An O atom (bonded to 1 Ga and 2 Zn; 3.02 Å from the defect) at an O vacancy holding one H (charge -1; as H on metal; the missing O was bonded to 2 In and 1 Zn; nearest metals Zn at 1.8 Å, In at 2.3 Å, In at 2.3 Å, Ga at 3.2 Å and Ga at 3.7 Å) in InGaZnO4 (amorphous, low density, 4.75 g/cm³) was studied in r2SCAN (remark: such values missed their lab check; a learned potential made the glass; metals trap two of the electrons, and in HSE06 such forms are almost never as stable as charge +1), where its quadrupole coupling C_Q of ¹⁷O equals 5.67 MHz and its field-gradient asymmetry η equals 0.30.

The reaction O-H* + Ru(dmpd)2 → O-Ru(dmpd)* + Hdmpd (Ru(dmpd)2 = bis(2,4-dimethylpentadienyl)ruthenium) at a full inhibitor layer of (dimethylamino)trimethylsilane (bound by SiMe3(NMe2) + H* → SiC3H9* + C2H7N; 2.8 per nm²) on amorphous SiO2 with 4.1 OH/nm² (lateral cell area 1.45 nm², under 10 Pa of gas) was studied in transition-state theory on HSE06-D3(BJ)//r2SCAN+rVV10 (remark: not checked against measurements; from a constrained structure, not a true saddle; one patch of a glass that a learned potential made; the final products' energy is unknown; the slab has a lower form; with estimated vibrations), where its log10 of the net rate per site in s⁻¹, ignoring competing reactions (150 °C) equals -36.2, its log10 of the net rate per site in s⁻¹, ignoring competing reactions (250 °C) equals -29.6 and its log10 of the net rate per site in s⁻¹, ignoring competing reactions (350 °C) equals -25.1.

Within PBEsol on HSE06 geometries, a Ta-on-Hf substitution in m-hafnia (charge 0, spin 1/2, about C1 symmetry, nucleus: Ta with 7 O at 2.01 to 2.22 Å, part of the defect and with the most spin) (remark: transition-metal guests' couplings missed their lab check; much of the isotropic part may be the PAW potential's error; the PAW potential made test molecules' isotropic parts too large; the orbital term is left out, and may be large; the isotropic part lacks core polarization) is found to have an isotropic ¹⁸¹Ta hyperfine coupling a of -267 MHz.

Within harmonic transition-state theory on rev-vdW-DF2, the reaction Ru(acac)2(CO)2* → Ru(CH3C(O)CHC(CH2)O)(acac)(CO)2* + H* on Ru(0001) precovered with 15.7 Si per nm² (1.59 nm² cell, acac: acetylacetonate) (remark: this method missed its lab check on clean surfaces' barriers; the search may have missed a lower arrangement of the layer; the barrier may be too low, as DFT didn't follow the whole path) is found to have a log10 of the forward rate constant in s⁻¹ (200 °C) of 6.8, a log10 of the forward rate constant in s⁻¹ (300 °C) of 7.6, a log10 of the forward rate constant in s⁻¹ (400 °C) of 8.2 and a log10 of the reaction probability per collision from the gas (300 °C) of -4.0.

The reaction Mo(PhEt)2 → C16H19Mo* + H* (by C-H scission; Mo(PhEt)2 = bis(ethylbenzene)molybdenum) at a full inhibitor layer of butylphosphonic acid (bound by BuPO3H2 → PC4H10O3* + ½ H2; 5.9 per nm²) on bare molybdenum(110) (lateral cell area 1.54 nm², under 10 Pa of gas) was studied in transition-state theory on optB88-vdW//r2SCAN+rVV10 (remark: not checked against measurements; from a constrained structure, not a true saddle; the inhibitors move aside, over an unknown barrier; with estimated vibrations), where its log10 of the rate constant of the reaction from the adsorbed state in s⁻¹ (250 °C) equals -94.0.

The reaction SiCl2* → SiCl* + Cl* (decomposition of an adsorbed fragment; the group's Cl moves to a surface Si atom that is two bonds from its site) bridging the two atoms of one dimer (Si and Si) on clean Si(001)-(2×1) apart from the reaction site (2.36 nm² surface cell) was studied in transition-state theory on rev-vdW-DF2//r2SCAN+rVV10 (remark: r2SCAN+rVV10 missed its lab check on barriers; a state with two lone dangling bonds may have a lower, spin-polarized form), where its log10 of the rate constant of crossing the barrier in s⁻¹ (400 °C) equals 8.6, its log10 of the rate constant of crossing the barrier in s⁻¹ (600 °C) equals 9.5, its log10 of the rate constant of crossing the barrier in s⁻¹ (800 °C) equals 10.1 and its log10 of the rate constant of crossing the barrier in s⁻¹ (1000 °C) equals 10.5.